Compound	Space group	Case	Functional	Remark	Result
orthorhombic Sr<sub>5</sub>CaAl<sub>2</sub>O<sub>8</sub>F<sub>2</sub>	Fmm2, orthorhombic	silicon substituting for aluminum (Si<sub>Al</sub>)	DD-RSH-CAM	-	ε(+1/-1) − E<sub>v</sub> 6.82 eV; E<sub>c</sub> − ε(+1/-1) 0.98 eV; ε(-1/-3) − E<sub>v</sub> 7.38 eV; E<sub>c</sub> − ε(-1/-3) 0.43 eV
wolframite-type MgWO4	P2/c	Cl on O's site, site 4g at 0.28 0.39 0.06	r2SCAN with HSE06 band edges	further charges may be stable	ε(+1/0) − E<sub>v</sub> 3.75 eV; donor ionization energy (+1/0) 1.10 eV
monoclinic Bi<sub>2</sub>WO<sub>4</sub>(TeO<sub>3</sub>)<sub>2</sub>	C2/c, monoclinic	tellurium vacancy (V<sub>Te</sub>)	r2SCAN+rVV10 with HSE06 band edges	further charges may be stable	ε(+2/+1) − E<sub>v</sub> 0.42 eV; E<sub>c</sub> − ε(+2/+1) 3.48 eV; ε(+1/0) − E<sub>v</sub> 1.20 eV; donor ionization energy (+1/0) 2.71 eV; ε(0/-4) − E<sub>v</sub> 1.61 eV; E<sub>c</sub> − ε(0/-4) 2.29 eV
Li2GeF6	P42/mnm	S on F's site, site 8j at 0.31 0.31 0.35	r2SCAN with HSE06 band edges	further charges may be stable	acceptor ionization energy (0/-1) 5.62 eV; E<sub>c</sub> − ε(0/-1) 3.19 eV
monoclinic Ga<sub>2</sub>O<sub>3</sub>	-	beryllium-carbon pair (Be<sub>Ga</sub>–C<sub>O</sub>)	HSE06	-	ε(+3/+1) − E<sub>v</sub> 2.94 eV; E<sub>c</sub> − ε(+3/+1) 1.24 eV; ε(+1/-1) − E<sub>v</sub> 3.20 eV; E<sub>c</sub> − ε(+1/-1) 0.99 eV; ε(-1/-2) − E<sub>v</sub> 4.14 eV; E<sub>c</sub> − ε(-1/-2) 0.04 eV
monoclinic GaNbO<sub>4</sub>	C2/m, monoclinic	iron substituting for niobium (Fe<sub>Nb</sub>)	r2SCAN with HSE06 band edges	-	ε(+1/0) − E<sub>v</sub> 1.26 eV; donor ionization energy (+1/0) 3.86 eV; acceptor ionization energy (0/-1) 2.19 eV; E<sub>c</sub> − ε(0/-1) 2.93 eV; ε(-1/-2) − E<sub>v</sub> 2.64 eV; E<sub>c</sub> − ε(-1/-2) 2.48 eV
antifluorite Na<sub>2</sub>S	-	chlorine substituting for sulfur (Cl<sub>S</sub>)	HSE06	-	ε(+1/0) − E<sub>v</sub> 3.42 eV; donor ionization energy (+1/0) 0.11 eV
AgC3O5N5	P21/c	O vacancy, site 4e at 0.1 0.66 0.47	r2SCAN with HSE06 band edges	Its formation energy is below zero at every Fermi level, so either the crystal takes up this defect in bulk, or a competing phase that would limit it isn't listed	ε(+1/0) − E<sub>v</sub> 0.73 eV; donor ionization energy (+1/0) 1.96 eV